First-principles data

Compound	Symmetry	System	measured	Method	Remark	Result
Fr2Ni3Te4	Fmmm, no. 69	-	-	DFT (r2SCAN)	-	mh* (harmonic average over directions) 0.873 m_0
LaCuHf2N4	Cmcm, no. 63	-	-	r2SCAN+SOC	-	mh* (harmonic average over directions) 0.614 m_0
CaBiSbO4	C2/m	-	-	DFT-PBEsol	doubtful	mh* (harmonic average over directions) 2.859 m_0
Hf2Ni2AlAs	I-42d	-	-	DFT-PBEsol	-	mh* (harmonic average over directions) 0.506 m_0; VRH shear modulus G 82.31 GPa; isotropic Young's modulus in the Voigt–Reuss–Hill (VRH) scheme 208.1 GPa; second-order elastic constant C11 260.7 GPa; second-order elastic constant C12 91.05 GPa; second-order elastic constant C13 92.31 GPa
Ba2CoB2O6	C2/m	-	-	r2SCAN+rVV10	not the ground state; doubtful	mh* (harmonic average over directions) 5.668 m_0
CsCdInP2	C2/m, no. 12	-	-	rev-vdW-DF2	-	mh* (harmonic average over directions) 0.753 m_0
Rb2CaZn2Se4	C2/m	-	-	r2SCAN+D4	doubtful	mh* (harmonic average over directions) 0.827 m_0
Mg2Cd2Se3Te	R3m, no. 160	-	-	DFT (r2SCAN)	-	mh* (harmonic average over directions) 0.364 m_0
MnPdO4	C2/m, no. 12	freestanding sheet, 2L	-	DFT (r2SCAN)	not the ground state; doubtful	mh* (harmonic average over directions) 2.704 m_0
MgZnPb6S8	P-1	-	-	DFT (r2SCAN)	-	mh* (harmonic average over directions) 0.237 m_0
CsHg2GaTe4	I222, no. 23	-	-	r2SCAN+D4+SOC	-	mh* (harmonic average over directions) 0.803 m_0
SnGe2N4	Fd-3m	-	-	DFT-PBEsol	-	mh* (harmonic average over directions) 0.907 m_0; VRH shear modulus G 123.6 GPa; isotropic Young's modulus in the Voigt–Reuss–Hill (VRH) scheme 309.9 GPa; second-order elastic constant C11 299.9 GPa; second-order elastic constant C12 164.6 GPa; second-order elastic constant C44 184.8 GPa
Hf2SSe3	P2/m	sheet, 1 layer	-	r2SCAN+D3(BJ)	-	mh* (harmonic average over directions) 0.208 m_0
Lu2CCl2	R-3m	sheet, 2 layers	-	PBEsol+D3(BJ)	-	mh* (harmonic average over directions) 0.683 m_0
Mo4S6TeSe	P1, no. 1	-	-	optB88-vdW	-	mh* (harmonic average over directions) 0.955 m_0
KNa2YBr3Cl3	P1	-	-	vdW-DF-C09	doubtful	mh* (harmonic average over directions) 5.849 m_0
Li4OBrCl	Cmcm	-	-	PBEsol+D3	doubtful	mh* (harmonic average over directions) 2.277 m_0
InAl3Sb3As	P1, no. 1	-	-	DFT (r2SCAN)	-	mh* (harmonic average over directions) 0.186 m_0; ΔE_mix vs. Cm InAl3Sb4 and Cm InAl3As4 19.70 meV atom⁻¹
InGaS3	Cmc21, no. 36	freestanding sheet, 1L	-	rev-vdW-DF2	-	mh* (harmonic average over directions) 0.766 m_0
BaPbAl4O8	Pm, no. 6	-	-	rMGGAC	doubtful	mh* (harmonic average over directions) 2.420 m_0
MgCdZnTe3	Imm2, no. 44	-	-	DFT (LDA)	-	mh* (harmonic average over directions) 0.233 m_0
CsLaSnF6	P321	-	-	DFT (r2SCAN)	doubtful	mh* (harmonic average over directions) 3.003 m_0
ZrGeO4	P4/nbm	-	-	DFT (r2SCAN)	doubtful	mh* (harmonic average over directions) 2.147 m_0
2H-SnS2	-	-	-	r2SCAN+D3(BJ)-ATM+SOC	-	mh* (harmonic average over directions) 1.324 m_0
PbAt2	P63mc, no. 186	-	-	mBEEF	-	mh* (harmonic average over directions) 0.535 m_0
wurtzite InAs	P63mc, no. 186	-	InAs (F-43m): hole mass = 0.4 m_e, shear modulus = 28 GPa, Young's modulus = 74 GPa	hybrid DFT (HSE06)	-	mh* (harmonic average over directions) 0.073 m_0; VRH shear modulus G 29.49 GPa; isotropic Young's modulus in the Voigt–Reuss–Hill (VRH) scheme 75.63 GPa; second-order elastic constant C11 100.6 GPa; second-order elastic constant C12 41.68 GPa; second-order elastic constant C13 30.26 GPa
Li4Tl2Al2SeS7	P1, no. 1	-	-	DFT (r2SCAN)	-	mh* (harmonic average over directions) 0.719 m_0
Rb4O8I3Cl	Imm2	-	-	DFT-PBEsol	-	mh* (harmonic average over directions) 1.033 m_0; ΔE_mix vs. Cmcm RbO2Cl and Cmcm RbO2I 11.04 meV atom⁻¹
LaLu3Al4O12	Im-3m, no. 229	-	-	HISS	-	mh* (harmonic average over directions) 0.756 m_0
Ba2SnO4	Ama2, no. 40	-	-	GAM	-	mh* (harmonic average over directions) 1.028 m_0
YScTa2N4O2	Cm, no. 8	-	-	MVS	-	mh* (harmonic average over directions) 1.295 m_0
HfZrTiSiO8	I-4, no. 82	-	-	WC	-	mh* (harmonic average over directions) 2.304 m_0